Computed values

- 4H-silicon carbide, Fe-for-C substitution (FeC), 4H polytype, quasi-cubic (k) C site, charge +1, 1 unpaired electron, Fe relaxed off the site, like an interstitial beside a vacancy, no free-carrier scattering, 1e20 defects/cm³, 300 K, relaxation-time approximation: HSE06 (partly with r2SCAN force constants) + T-matrix and Boltzmann transport (remark: the same calculation in r2SCAN missed its lab check on dopants that give free carriers; the defect's scattering is probably a little low; leaves out scattering by the defect's spin or reorientation; may not be converged in the phonon mesh; from a small supercell, whose images affect the defect strongly) phonon frequency f_50 at 50% of the accumulated κ_ph 2.1 THz, phonon mean free path ℓ at which the normalised accumulated κ is 50% 2400 nm
- zinc-blende gallium antimonide (F4̄3m, No. 216), Ta-for-Ga substitution (TaGa), neutral charge state, spin moment 2 μ_B, defect density 1×10²⁰ cm⁻³, within the RTA at 300 K: PBEsol (partly with r2SCAN force constants) + T-matrix and Boltzmann transport (remark: the same calculation in r2SCAN missed its lab check; leaves out scattering by the defect's spin or reorientation; the host's gap nearly or wholly closes in this functional; sensitive to a small gap between the defect's levels) phonon frequency f_50 at 50% of the accumulated κ_ph 0.94 THz, phonon mean free path ℓ at which the normalised accumulated κ is 50% 300 nm